Computed values

| formula | symmetry | system | theory | result |
|---|---|---|---|---|
| Zn$_7$CaO$_8$ | P3m1 | S$_{\mathrm{O}}$ center (site 1 of 4), 12.5% S | LDA | calculated largest energy gap near the Fermi level 0.941 eV; calculated energy gap between occupied and unoccupied states 0.941 eV |
| KVSe2 | P63/mmc | (11-20) surface, 8.7 Å film | r2SCAN | mean nearest-neighbour distance 2.604 Å; slab thickness between the outermost nuclei 8.748 Å; minimum distance between any two atoms 2.312 Å |